{"formula": "amorphous mixed oxide of indium, gallium and zinc in the atomic proportions 2:3:1", "case": "In atom (neighbours O at 2.07, 2.07, 2.16, 2.19 and 2.26 Å; nearest metal Ga at 3.02 Å; 2.3 Å from the defect) at an O vacancy (charge +1; the missing O was bonded to 1 In and 2 Ga; nearest metals Ga at 1.8 Å, In at 2.3 Å, Ga at 2.6 Å, Ga at 3.4 Å and Ga at 3.8 Å)", "xc": "LAK on r²SCAN geometries", "remark": "a learned potential made the glass; this form is never the stable one in HSE06", "local s spin magnetization inside the PAW sphere [electrons]": 0.011, "atomic p spin population (PAW sphere) [electrons]": 0.006, "d-orbital spin population in the atom's PAW sphere [electrons]": 0.003}
{"formula": "amorphous mixed oxide of indium, gallium and zinc in the atomic proportions 1:1:4", "case": "Zn atom (neighbours O at 1.93, 1.95 and 1.95 Å; nearest metal Zn at 2.85 Å; 1.87 Å from the defect) at an O vacancy (charge +1; the missing O was bonded to 4 Zn; nearest metals Zn at 1.9 Å, Zn at 1.9 Å, Zn at 2.7 Å, Zn at 2.7 Å and Zn at 3.4 Å)", "xc": "HSE06 on r²SCAN geometries", "remark": "a learned potential made the glass; it may ionize in a larger cell; this form is never the stable one in HSE06", "local s spin magnetization inside the PAW sphere [electrons]": 0.028, "atomic p spin population (PAW sphere) [electrons]": 0.034, "d-orbital spin population in the atom's PAW sphere [electrons]": 0.015}
{"formula": "a-InGaZnO4 (low density, 4.75 g/cc)", "case": "O atom (neighbours Ga at 1.83 Å (which has 4 O), Zn at 1.94 Å (4 O), In at 2.06 Å (4 O); 2.85 Å from the defect) at an O vacancy (charge +1; the missing O was bonded to 1 In, 1 Ga and 1 Zn; nearest metals In at 1.7 Å, Zn at 1.9 Å, Ga at 2.7 Å, Zn at 2.9 Å and Zn at 3.6 Å)", "xc": "HSE06 on r²SCAN geometries", "remark": "a learned potential made the glass; this form is never the stable one in HSE06", "local s spin magnetization inside the PAW sphere [electrons]": 0.006, "atomic p spin population (PAW sphere) [electrons]": 0.039}
{"formula": "amorphous GaZnO_x (Ga/Zn = 1/2)", "case": "Zn atom (neighbours O at 1.86, 1.93 and 1.94 Å; nearest metal Ga at 2.84 Å; 2.45 Å from the defect) at an O vacancy (charge +1; the missing O was bonded to 4 Zn; nearest metals Zn at 1.8 Å, Zn at 2.4 Å, Zn at 2.5 Å, Zn at 2.5 Å and Ga at 3.2 Å)", "xc": "HSE06 on r²SCAN geometries", "remark": "a learned potential made the glass; this form is never the stable one in HSE06", "local s spin magnetization inside the PAW sphere [electrons]": 0.006, "atomic p spin population (PAW sphere) [electrons]": 0.008, "d-orbital spin population in the atom's PAW sphere [electrons]": 0.004}
{"formula": "amorphous In-Ga-Zn oxide (In:Ga:Zn = 1:3:6)", "case": "In atom (neighbours O at 2.07, 2.13, 2.23, 2.25, 2.26 and 2.27 Å; nearest metal Ga at 3.06 Å; 4.51 Å from the defect) at an O vacancy (charge +1; the missing O was bonded to 1 Ga and 3 Zn; nearest metals Ga at 1.8 Å, Zn at 1.9 Å, Zn at 2.1 Å, Zn at 2.6 Å and Ga at 3.1 Å)", "xc": "DFT (r2SCAN)", "remark": "a learned potential made the glass; this form is never the stable one in HSE06", "local s spin magnetization inside the PAW sphere [electrons]": 0.004, "atomic p spin population (PAW sphere) [electrons]": 0.003, "d-orbital spin population in the atom's PAW sphere [electrons]": 0.001}
{"formula": "amorphous mixed oxide of indium, gallium and zinc in the atomic proportions 2:1:1", "case": "In atom (neighbours O at 2.10, 2.11, 2.12, 2.18 and 2.19 Å; nearest metal In at 3.07 Å; 4.87 Å from the defect) at an O vacancy (charge +1; the missing O was bonded to 2 In and 2 Zn; nearest metals In at 2.1 Å, Zn at 2.2 Å, In at 2.3 Å, Zn at 2.5 Å and Zn at 3.5 Å)", "xc": "LAK on r²SCAN geometries", "remark": "a learned potential made the glass; it may ionize in a larger cell; this form is never the stable one in HSE06", "local s spin magnetization inside the PAW sphere [electrons]": 0.002, "atomic p spin population (PAW sphere) [electrons]": 0.001, "d-orbital spin population in the atom's PAW sphere [electrons]": 0.000}
{"formula": "amorphous mixed oxide of indium, gallium and zinc in the atomic proportions 1:1:2", "case": "O atom (neighbours Ga at 1.80 Å (which has 4 O), In at 2.12 Å (4 O), Zn at 2.17 Å (4 O), Zn at 2.32 Å (4 O); 2.92 Å from the defect) at an O vacancy (charge +1; the missing O was bonded to 1 In and 2 Zn; nearest metals Zn at 2.0 Å, Zn at 2.3 Å, In at 2.3 Å, Ga at 3.3 Å and Ga at 3.5 Å)", "xc": "DFT (r2SCAN)", "remark": "a learned potential made the glass; it may ionize in a larger cell; this form is never the stable one in HSE06", "local s spin magnetization inside the PAW sphere [electrons]": 0.006, "atomic p spin population (PAW sphere) [electrons]": 0.043}
{"formula": "amorphous mixed oxide of indium, gallium and zinc in the atomic proportions 1:2:1", "case": "In atom (neighbours O at 2.06, 2.12, 2.15, 2.20 and 2.23 Å; nearest metal Ga at 2.99 Å; 4.3 Å from the defect) at an O vacancy (charge +1; the missing O was bonded to 2 In, 1 Ga and 1 Zn; nearest metals Zn at 2.1 Å, In at 2.2 Å, In at 2.3 Å, Ga at 2.5 Å and In at 3.3 Å)", "xc": "HSE06 on r²SCAN geometries", "remark": "a learned potential made the glass; this form is never the stable one in HSE06", "local s spin magnetization inside the PAW sphere [electrons]": 0.005, "atomic p spin population (PAW sphere) [electrons]": 0.001, "d-orbital spin population in the atom's PAW sphere [electrons]": 0.000}
{"formula": "amorphous mixed oxide of indium, gallium and zinc in the atomic proportions 5:1:6", "case": "O atom (neighbours Ga at 1.80 Å (which has 3 O), Zn at 2.10 Å (4 O), In at 2.32 Å (6 O), In at 2.34 Å (6 O); 2.58 Å from the defect) at an O vacancy (charge +1; the missing O was bonded to 1 In, 1 Ga and 2 Zn; nearest metals Ga at 1.7 Å, Zn at 1.8 Å, Zn at 2.0 Å, In at 2.6 Å and Zn at 3.3 Å)", "xc": "DFT (r2SCAN)", "remark": "a learned potential made the glass; this form is never the stable one in HSE06", "local s spin magnetization inside the PAW sphere [electrons]": 0.003, "atomic p spin population (PAW sphere) [electrons]": 0.051}
{"formula": "amorphous mixed oxide of indium, gallium and zinc in the atomic proportions 3:1:1", "case": "In atom (neighbours O at 2.08, 2.14, 2.21, 2.23, 2.26 and 2.35 Å; nearest metal Zn at 3.11 Å; 5.01 Å from the defect) at an O vacancy holding one H (charge 0; as H on metal; the missing O was bonded to 4 In; nearest metals In at 2.1 Å, In at 2.1 Å, In at 2.6 Å, In at 2.6 Å and In at 2.9 Å)", "xc": "LAK on r²SCAN geometries", "remark": "a learned potential made the glass; it may ionize in a larger cell; this form is never the stable one in HSE06", "local s spin magnetization inside the PAW sphere [electrons]": 0.005, "atomic p spin population (PAW sphere) [electrons]": 0.002, "d-orbital spin population in the atom's PAW sphere [electrons]": 0.000}
{"formula": "amorphous InGaO_x (In/Ga = 1/5)", "case": "In atom (neighbours O at 2.05, 2.10, 2.12, 2.18 and 2.27 Å; nearest metal Ga at 3.00 Å; 4.24 Å from the defect) at an O vacancy (charge +1; the missing O was bonded to 3 Ga; nearest metals Ga at 1.8 Å, Ga at 2.2 Å, Ga at 2.4 Å, Ga at 3.4 Å and Ga at 3.5 Å)", "xc": "LAK on r²SCAN geometries", "remark": "a learned potential made the glass; this form is never the stable one in HSE06", "local s spin magnetization inside the PAW sphere [electrons]": -0.001, "atomic p spin population (PAW sphere) [electrons]": -0.001, "d-orbital spin population in the atom's PAW sphere [electrons]": 0.000}
{"formula": "amorphous GaZnO_x (Ga/Zn = 1/1)", "case": "H atom (neighbours Zn at 1.63 Å (which has 2 O), Zn at 1.64 Å (3 O); nearest O at 2.76 and 2.82 Å) at an O vacancy holding one H (charge 0; as H on metal; the missing O was bonded to 1 Ga and 3 Zn; nearest metals Zn at 1.7 Å, Zn at 2.0 Å, Ga at 2.2 Å, Zn at 2.7 Å and Ga at 3.3 Å)", "xc": "HSE06 on r²SCAN geometries", "remark": "a learned potential made the glass; this form is never the stable one in HSE06", "local s spin magnetization inside the PAW sphere [electrons]": 0.027}